wurtzite GaN with 25% Mg and 25% Sn on the cation sublattice, stress-free, one quasi-random Ga24Mg12Sn12N48 cell by DFT (r2SCAN) (remark: not checked against measurements) => longitudinal sound speed along c at open circuit 7.28 km/s
an N vacancy near the interface of pseudomorphic Al0.25Ga0.75N on GaN(0001), 1.6 Å into the Al0.25Ga0.75N from interface 2, the N face, (000-1), of GaN against Al0.25Ga0.75N, at a site bonded to 1 Al + 3 Ga by hybrid DFT (HSE06) (remark: one site in one model; a metastable level; this method missed its lab check) => transition level above valence band of GaN (+3/+2) 0.50 eV, transition level below conduction band of GaN (+3/+2) 2.72 eV, transition level above valence band of Al0.25Ga0.75N (+3/+2) 0.72 eV, transition level below conduction band of Al0.25Ga0.75N (+3/+2) 2.99 eV, transition level above valence band of GaN (+2/+1) 0.39 eV, transition level below conduction band of GaN (+2/+1) 2.82 eV
EtOH adsorbed on a free monolayer of MoS2, with one top S in 16 missing, coverage 0.72 per nm², intact by r2SCAN+rVV10 => net Bader charge on the adsorbate -0.01 e, vacuum level shift on adsorption -0.23 eV
low-density non-crystalline InGaZnO4 (mass density 5.24 g/cm³), In atom (with a share of the trapped electrons; neighbours O at 2.09, 2.19, 2.21 and 2.57 Å; nearest metal In at 2.74 Å; 1.56 Å from the defect) at an O vacancy holding one H (charge -1; as H on metal; the missing O was bonded to 2 In and 1 Ga; nearest metals In at 1.6 Å, In at 2.0 Å, In at 2.9 Å, In at 3.5 Å and Ga at 3.5 Å) by HSE06 on r2SCAN geometries (remark: such values missed their lab check, which had only other elements; a learned potential made the glass; metals trap two of the electrons, and in HSE06 such forms are almost never as stable as charge +1) => quadrupole coupling C_Q of ¹¹⁵In -374 MHz, field-gradient asymmetry η 0.09